Calculated properties

r²SCAN+rVV10 gives Ca2NiPd [Fm-3m, cubic] a calculated density of 5.02 g/cm^3, a ΔE vs. competing phases of 174 meV per atom, an atomisation energy per atom of 3.68 eV/atom and a total density of states (TDOS) at EF of 0.37 per eV per atom.
DFT (PBE) predicts that the (0001) facet of Nb3Rh17 [R-3m, rhombohedral] has a specific surface energy of 1.8 J m⁻².